{"compound": "Sr3CdO4", "space_group": "No. 221", "method": "PET-OMAD-S (machine-learned potential)", "remark": "doubtful: the cell and its end members may not have kept one structure", "excess enthalpy over a mechanical mixture of Fm-3m CdO and Fm-3m SrO [meV/atom]": 21.96}